DFT results

Q: What does r2SCAN+rVV10 (on a learned potential's structures, which DFT didn't relax again where its forces were small, with any size correction from that potential's own relaxations) give for rhombohedral PbCd2I6 [R-3] (ion: I, by: vacancy, directions: 1)?
A: The E_m(V_I) along the lowest-barrier path is 0.44 eV.